Computed values

Calculations on SnKCsTeSe2 [P-1, #2] with r²SCAN+rVV10 yield a mean Bader charge (Cs) of 0.80 e, a mean Bader charge (K) of 0.82 e, a mean Bader charge (Sn) of 1.06 e, a mean Bader charge (Te) of -0.67 e and a mean Bader charge (Se) of -1.00 e.